Relaxed structures from a DFT study of Mn on Ga's site at the antiphase boundary on (110) in GaAs (F-43m); after sliding sideways from the ideal structure

They can include metastable forms, forms that only their symmetry keeps from distorting, and reference structures, such as a clean host or a free molecule. Many lattices were held, and may come from another functional. Learned potentials proposed many of the starting structures, and made any amorphous part.

A periodic cell with the fault and a point defect at one site (108 As, 107 Ga and 1 Mn atoms, charge -1, net moment 5 μB), relaxed in r2SCAN:
216
Lattice="0 11.3437 0 -12.0318 0 0 0 0 36.1827" pbc="T T T"
As -8.023 4.414 0.95
As -4.012 4.414 0.949
As -0.001 4.414 0.947
As -8.022 10.086 0.95
As -4.012 10.086 0.949
As -0.001 10.087 0.949
Ga -10.028 2.995 0.962
Ga -6.017 2.996 0.963
Ga -2.006 2.996 0.962
Ga -10.028 8.668 0.962
Ga -6.017 8.667 0.964
Ga -2.006 8.668 0.962
Ga -0.002 5.832 2.947
Ga -8.023 0.159 2.951
Ga -4.012 0.16 2.95
Ga -0.002 0.161 2.951
As -10.028 1.579 2.975
As -6.018 1.579 2.976
As -2.008 1.579 2.975
Ga -8.024 5.83 2.951
Ga -4.012 5.831 2.951
As -6.018 7.249 2.976
As -10.028 7.25 2.975
As -2.007 7.251 2.974
As -0.002 4.43 4.946
Ga -10.028 3.018 4.981
Ga -6.018 3.018 4.981
Ga -2.007 3.018 4.98
As -8.023 4.431 4.954
As -4.013 4.431 4.953
Ga -10.029 8.691 4.979
Ga -6.018 8.689 4.98
Ga -2.007 8.691 4.978
As -8.023 10.102 4.952
As -4.013 10.102 4.951
As -0.002 10.103 4.952
As -10.028 1.498 6.945
As -6.018 1.501 6.945
As -2.007 1.499 6.945
As -10.029 7.174 6.943
As -6.018 7.172 6.945
As -2.006 7.174 6.942
Ga -0.002 5.714 7.046
Ga -8.022 0.042 7.055
Ga -4.013 0.042 7.054
Ga -0.002 0.041 7.056
Ga -8.025 5.716 7.056
Ga -4.011 5.716 7.055
Ga -8.027 4.217 8.949
Ga -4.007 4.217 8.948
Ga -0.001 4.214 8.933
Ga -8.021 9.888 8.948
Ga -4.013 9.889 8.948
As -10.029 2.757 9.049
As -6.017 2.766 9.047
As -2.005 2.758 9.049
As -10.026 8.431 9.048
As -2.007 8.431 9.048
Ga -0.001 9.888 8.952
As -6.017 8.428 9.051
Ga -10.027 1.244 11.033
Ga -6.016 1.247 11.021
Ga -2.005 1.244 11.033
As -8.025 5.492 11.046
As -4.007 5.492 11.046
As 0 5.494 11.021
Ga -10.029 6.908 11.021
Ga -6.015 6.897 11.019
Ga -2.002 6.908 11.021
As -8.017 11.178 11.038
As -4.014 11.178 11.038
As 0 11.175 11.043
As -10.033 2.676 13.031
As -6.015 2.676 13.025
As -1.997 2.676 13.031
As -6.015 8.331 13.013
As -10.018 8.362 13.004
As -2.012 8.362 13.004
Ga -8.008 9.76 13.035
Ga -4.022 9.76 13.035
Ga -8.026 4.088 13.059
Ga -4.004 4.088 13.059
Ga 0.001 4.122 13.05
Ga 0.001 9.771 13.051
Ga -6.015 1.244 15.04
As -12.03 5.531 15.021
Ga -10.046 6.928 15.011
Ga -6.015 6.904 15.035
Ga -1.984 6.928 15.011
As -8.011 11.16 15.035
As -4.018 11.161 15.034
As 0.001 11.186 15.046
Ga -10.006 1.245 15.055
Ga -2.023 1.247 15.057
As -8.031 5.507 15.052
As -3.998 5.506 15.052
As -10.007 2.647 17.043
As -6.014 2.673 17.042
As -2.015 2.651 17.043
Mn -12.023 4.093 17.047
Ga -8.032 4.054 17.042
Ga -3.994 4.053 17.042
As -10.029 8.334 17.042
As -6.015 8.331 17.042
As -2.002 8.335 17.042
Ga -8.023 9.746 17.043
Ga -4.007 9.747 17.042
Ga 0.001 9.758 17.042
Ga -10.005 1.245 19.031
Ga -6.015 1.245 19.044
Ga -2.025 1.246 19.029
As -8.032 5.507 19.033
As -3.999 5.507 19.033
Ga -6.015 6.905 19.05
As 0.001 11.187 19.038
As 0 5.536 19.068
Ga -10.045 6.93 19.074
Ga -1.987 6.93 19.074
As -8.011 11.161 19.051
As -4.019 11.161 19.05
Ga -8.027 4.089 21.026
Ga -4.005 4.089 21.026
Ga 0 4.123 21.035
Ga -4.023 9.761 21.05
Ga 0 9.772 21.032
As -10.034 2.677 21.053
As -6.016 2.676 21.06
As -1.998 2.677 21.053
As -6.016 8.331 21.072
As -10.018 8.364 21.081
As -2.014 8.364 21.08
Ga -8.008 9.761 21.05
As -8.025 5.493 23.039
As -4.007 5.493 23.039
As -8.018 11.179 23.046
As -4.014 11.179 23.046
As 0 11.177 23.04
Ga -10.027 1.247 23.051
Ga -6.016 1.248 23.063
Ga -2.005 1.246 23.051
As 0 5.496 23.064
Ga -10.029 6.909 23.063
Ga -6.016 6.897 23.065
Ga -2.002 6.91 23.063
As -10.027 2.759 25.035
As -6.016 2.766 25.037
As -2.004 2.759 25.035
As -10.025 8.432 25.035
As -6.016 8.429 25.033
As -2.006 8.433 25.035
Ga -8.025 4.218 25.135
Ga -4.006 4.218 25.135
Ga -8.019 9.89 25.136
Ga -4.012 9.889 25.136
Ga 0 9.889 25.131
Ga 0 4.216 25.151
Ga -8.02 0.043 27.03
Ga -4.011 0.043 27.029
Ga 0.001 0.042 27.026
Ga -8.022 5.717 27.028
Ga -4.009 5.717 27.028
Ga 0 5.716 27.037
As -10.026 1.499 27.139
As -6.015 1.502 27.139
As -2.005 1.499 27.138
As -10.026 7.175 27.141
As -6.016 7.173 27.139
As -2.005 7.176 27.141
Ga -10.026 3.019 29.103
Ga -6.015 3.02 29.103
Ga -2.005 3.019 29.103
As -8.021 4.432 29.13
As -4.01 4.432 29.13
As 0 4.431 29.137
Ga -10.026 8.692 29.105
Ga -6.016 8.691 29.104
Ga -2.005 8.692 29.104
As -8.02 10.104 29.132
As -4.011 10.104 29.132
As 0 10.104 29.13
Ga -8.021 0.161 31.133
Ga -4.011 0.161 31.133
Ga 0 0.161 31.131
As -10.026 1.579 31.107
As -6.016 1.58 31.107
As -2.006 1.579 31.107
Ga -8.022 5.832 31.132
Ga -4.01 5.832 31.132
Ga 0 5.833 31.135
As -10.026 7.251 31.108
As -6.016 7.25 31.107
As -2.005 7.252 31.108
Ga -10.027 2.996 33.12
Ga -6.016 2.996 33.12
Ga -2.006 2.996 33.119
As -8.021 4.415 33.133
As -4.011 4.415 33.133
As 0 4.415 33.134
Ga -10.026 8.669 33.12
Ga -6.016 8.667 33.12
Ga -2.006 8.669 33.119
As -8.021 10.087 33.133
As -4.011 10.086 33.133
As 0 10.087 33.132
Ga -8.022 0.159 35.133
Ga -4.012 0.159 35.133
Ga 0 0.16 35.132
As -10.027 1.579 35.132
As -6.017 1.58 35.133
As -2.006 1.579 35.132
Ga -8.022 5.831 35.133
Ga -4.011 5.831 35.132
Ga -0.001 5.832 35.132
As -10.027 7.252 35.132
As -6.017 7.251 35.133
As -2.006 7.252 35.132
